DFT results

NiRu₂ in C2/c was studied in DFT-r2SCAN (remark: doubtful), where its direction-averaged Drude plasma frequency equals 3.905 eV.
Within MS2, Nb2Ga in I4/mmm is found to have an average DOS within approximately ±0.2 eV of the Fermi level of 0.966 states/eV per atom and an average vF of 2.813 10⁵ m/s.
Within DFT-HSE06, TaRh2B4 in Immm (+1.5% uniaxial strain along [001], other dimensions held) is found to have a calculated electronic band gap of 0.00 eV.
BiO₂Sb₃Se₄ in Cm was studied in r2SCAN0+SOC, where its calculated electronic band gap equals 1.52 eV.
MgPdSi₂Sr in I4̄m2 was studied in DFT-PBEsol, where its average volume per atom equals 19.3 Å^3/atom.
BaBr₆Ca₂ in P3̄1m was studied in DFT-PBEsol, where its electron band mass equals 0.34 m_0.
BaSe in P6₃/mmc was studied in WC (remark: doubtful: it includes the strain energy of another functional's geometry), where its E_f equals -2.00 eV per atom. Experimentally, BaSe (Fm-3m) has a formation enthalpy of -89 kcal/mol (298.15 K).
Within vdW-DF2, Be₂S₄SeZn₃ in I4̄m2 is found to have an electron band mass of 0.22 m_0.
Within BEEF-vdW, GaInN₄Sc₂ in P4mm is found to have an average volume per atom of 11.6 Å^3/atom.
Within PBEsol+DMFT, Hf₂N₃V₂ in Imm2 is found to have a highest long-lived on-site d-electron moment in the paramagnetic (PM) phase of 0.835 μ_B, a largest equal-time local magnetic moment of any d shell of 1.979 μ_B and a quasiparticle mass enhancement factor m*/mb of 1.855.
LiCa2PO in P4/mmm was studied in rMS-RPBEl, where its calculated direct band gap equals 0.882 eV.
Al₂Se₅ in C2/m (uniaxial [010] strain of -3%, laterally clamped) was studied in rVV10, where its lowest Γ-point phonon frequency excluding acoustic modes (imaginary reported as negative) equals 43.69 1/cm.
Within DFT-PBEsol, LiSScTe in R3̄m is found to have a C13 of 36.42 GPa, a C33 of 85.40 GPa, a C44 of 29.10 GPa, a polycrystalline Poisson's ratio ν (Hill average) of 0.345, a longitudinal sound velocity vl (polycrystalline) of 4.361 km s⁻¹ and a polycrystalline shear wave velocity of 2.122 km s⁻¹.
InP₂Rb₃ in Ibam (keeping the K₃InP₂ lattice) was studied in DFT-HSE06, where its calculated direct band gap equals 1.620 eV.
NaO₂RbZn in C2/m was studied in DFT-r2SCAN, where its direction-averaged optical dielectric constant equals 3.327 and its long-wavelength index of refraction (isotropic average) equals 1.824.
S₄Se₂Zr₃ in P3m1 was studied in LAK (remark: doubtful: it includes the strain energy of another functional's geometry), where its E_f equals -1.71 eV per atom.
Within DFT-PBEsol, CaO₄Zn₃ in P4̄3m is found to have a mh* (harmonic average over directions) of 0.882 m_0, a Hill-averaged shear modulus GH of 28.57 GPa, a Young's modulus (Voigt–Reuss–Hill average) of 79.61 GPa, a C11 of 146.3 GPa and a C12 of 113.3 GPa.
Mg₂O₃Zn in I4/mmm (uniaxial [001] strain of +1.6%, laterally clamped) was studied in rigid-ion Morse (force field), where its E(ε) − E(0) equals 2.105 meV/atom and its uniaxial stress (+ tensile, − compressive) equals 4.328 GPa.
Ba₂ClGaO₃ in P4/nmm was studied in BEEF-vdW, where its electron band mass equals 0.35 m_0.
Within DFT-HSE06, BaSi₂ in P4₃32 ((001) in-plane biaxial strain of +2.4%) is found to have a calculated electronic band gap of 0.31 eV. In the lab, unstrained BaSi2 (phase not stated) shows a band gap of 1.3 eV (approximate value).
Within DFT-PBEsol, C₄Si₂TiV in P3m1 is found to have a C44 of 30.94 GPa, a polycrystalline Poisson's ratio ν (Hill average) of 0.344, a longitudinal sound velocity vl (polycrystalline) of 8.895 km s⁻¹, a polycrystalline shear wave velocity of 4.340 km s⁻¹ and a Debye temperature from elastic constants of 649.5 K.
Within DFT-r2SCAN, Cu₂Rb₂SeTe in P6̄m2 (remark: without LO-TO splitting) is found to have a highest-frequency Γ mode without LO–TO splitting of 204 1/cm.
Within DFT-HSE06, Cd3Mg2STe4 in R3m is found to have a calculated direct band gap of 1.313 eV and a mh* (harmonic average over directions) of 0.345 m_0.
In₅PSb₄ in I4̄ was studied in SevenNet-0 (machine-learned potential) (remark: without LO-TO splitting), where its highest-frequency Γ mode without LO–TO splitting equals 272 1/cm.
CGe₃ in P4̄m2 was studied in DFT-r2SCAN (remark: metallic, and in good metals electrons carry most of the heat; the lattice part leaves out scattering by electrons, so may be too high), where its mean κ_lat (T = 300 K) equals 40.23 W/mK, its in-plane (⊥ c) lattice thermal conductivity at 300 K equals 41.29 W/mK, its lattice thermal conductivity in the c direction at 300 K equals 38.11 W/mK and its orientation-averaged phonon thermal conductivity at 300 K for isotopically pure material equals 48.13 W/mK.
Within r2SCAN+rVV10, PtTeBr2 in P21/m is found to have an average distance from the Br site to its first coordination shell of 2.599 Å.
Cu₂STe₃Y₂ in Cm was studied in PET-MAD-S 1.6 (machine-learned potential), where its E_f equals -1.17 eV per atom.
CdK₂S₄Sn in I4̄2m ((110) in-plane biaxial strain of +0.5%) was studied in DFT-r2SCAN, where its low-frequency dielectric constant equals 8.6.
Cs₃Pd₂RbTe₄ in C2 was studied in DFT-PBEsol, where its average volume per atom equals 36.4 Å^3/atom.
Within r2SCAN+rVV10, AlAs₅Ga₄InP in Pmm2 (remark: doubtful: it includes the strain energy of another functional's geometry) is found to have an E_f of -0.45 eV per atom.
PbTe₄Zn₃ in P4̄3m was studied in MACE-MPA-0 (machine-learned potential), where its E_f equals -0.34 eV per atom.
Within DFT-r2SCAN, HgZn4SeTe4 in Cm is found to have a lowest Γ-point phonon frequency excluding acoustic modes (imaginary reported as negative) of 26.05 1/cm.